According to r2SCAN meta-GGA, CsAsOF4 (P21/c) has an electrons per atom (filled shells, O 2p) of 4.9, a band centre from the valence band top (filled shells, O 2p) of -1.76 eV, an electrons per atom (filled shells, F 2p) of 5.6 and a band centre from the valence band top (filled shells, F 2p) of -2.97 eV.
According to r2SCAN meta-GGA, MgZrPtGa (F-43m) has a states at Fermi level with spin-orbit coupling of 0.36 per eV per atom.
According to r²SCAN+U, tetragonal PtFeO4 (I41md) has an absorption of a small sphere in water (400 to 700 nm) of 8.7 μm²/μm³ and an absorption of a small sphere in water (700 to 1350 nm) of 8.9 μm²/μm³.
At the r2SCAN meta-GGA level, M-type TaLuO4 (C2/c) shows an elastic constant (C44) of 63.8 GPa, an elastic constant (C55) of 108 GPa, an elastic constant (C66) of 68.4 GPa, an elastic constant (C15) of 6.0 GPa, an elastic constant (C25) of -9.5 GPa and an elastic constant (C35) of -23.4 GPa.
According to r2SCAN meta-GGA, rhombohedral Mo3NbHf2 (R-3m) has a bulk modulus of 192 GPa.
According to r²SCAN shifted to the HSE06 gap, monoclinic TiGaAcO5 (C2/c) has an onset of direct absorption at 1 per μm of 4.66 eV, a calculated onset above band gap of 0.18 eV, an onset of direct absorption at 10 per μm of 4.91 eV, a direct absorption at 589 nm of 0.00 per μm and an efficiency of an ideal solar cell 0.5 μm thick by direct absorption of 0.0 %.
At the r2SCAN meta-GGA level, hexagonal Sn2Cu4Sc3 (P-62m) shows a calculated band gap of 0.00 eV.
At the r2SCAN meta-GGA level, orthorhombic AuCu2Pd5 (Immm) shows a mean Bader charge (Pd) of -0.08 e, a mean Bader charge (Cu) of 0.30 e and a mean Bader charge (Au) of -0.17 e.